{"formula": "rhombohedral SrSc₂HfO₆", "sg": "#146", "xc": "HSE06", "lowest optical phonon at the zone centre (negative if imaginary) [cm⁻¹]": 113.7}
{"formula": "Hf2SnS3Se3", "sg": "P3m1", "case": "+3% biaxial strain in the (0001) plane, other dimensions held", "xc": "r2SCAN+D3(BJ)", "lowest optical phonon at the zone centre (negative if imaginary) [cm⁻¹]": 15.83}
{"formula": "tetragonal W₃B₂", "sg": "#127", "xc": "HSE06", "lowest optical phonon at the zone centre (negative if imaginary) [cm⁻¹]": 100.1}
{"formula": "tetragonal RuPd₂NiGe₂", "sg": "#115", "xc": "PET-OMat-S (machine-learned potential)", "lowest optical phonon at the zone centre (negative if imaginary) [cm⁻¹]": 68.75}
{"formula": "trigonal Sn₂Te₃", "sg": "#164", "xc": "r2SCAN+rVV10", "lowest optical phonon at the zone centre (negative if imaginary) [cm⁻¹]": 37.89}
{"formula": "rhombohedral Li₂YO₆I", "sg": "#148", "xc": "SevenNet-0+D3(BJ) (machine-learned potential)", "lowest optical phonon at the zone centre (negative if imaginary) [cm⁻¹]": 136.4}
{"formula": "trigonal Cu₂Ga₃", "sg": "#164", "case": "+2.25% [0001] uniaxial strain, lateral dimensions fixed", "xc": "PBEsol", "lowest optical phonon at the zone centre (negative if imaginary) [cm⁻¹]": 86.24}
{"formula": "monoclinic ZrSSe", "sg": "#11", "xc": "rVV10", "lowest optical phonon at the zone centre (negative if imaginary) [cm⁻¹]": 62.79}
{"formula": "monoclinic Fe₂Pd₃Ni", "sg": "#12", "xc": "EAM (force field)", "lowest optical phonon at the zone centre (negative if imaginary) [cm⁻¹]": 95.10}
{"formula": "cubic Ta₃W", "sg": "#225", "case": "keeping the V₃W lattice", "xc": "r²SCAN", "lowest optical phonon at the zone centre (negative if imaginary) [cm⁻¹]": 214.0, "electron-phonon coupling constant λ": 0.484, "electrons' mean free path at 300 K [nm]": 10.46}
{"formula": "tetragonal Rb₂Cd₂F₄BrCl", "sg": "#107", "case": "at 1 GPa", "xc": "PBEsol", "lowest optical phonon at the zone centre (negative if imaginary) [cm⁻¹]": 56.57, "mean electronic relative permittivity": 2.671, "long-wavelength refractive index (mean over directions)": 1.634, "birefringence (extraordinary less ordinary index)": 0.061}
{"formula": "HfTiRu2", "sg": "Fm-3m", "case": "-1.2% biaxial strain in the (001) plane", "xc": "HSE06", "lowest optical phonon at the zone centre (negative if imaginary) [cm⁻¹]": 188.1}